We ran r2SCAN ΔSCF on the carbon–beryllium complex (CB–BeB) in h-boron nitride (at the measured lattice, charge 0, atom: Be with 3 N at 1.53 to 1.59 Å, part of the defect) (remark: such values missed their lab check, which had only other elements) and found that its Be 1s BE shift referenced to the beryllium-on-boron defect with charge -1 is 1.44 eV.